Simulation summary

According to HSE06 hybrid DFT, the Y₂ScAu₂(100) surface [P4/mbm, No. 127] (11.9 Å slab) has a work function of 3.2 eV.
According to DFT (PBEsol), a (100) film of Ru2Co3 (about 11 Å thick ({211} on the underlying cubic axes), with Ag for the outermost Ru) (remark: doubtful) has a work function of 4.6 eV.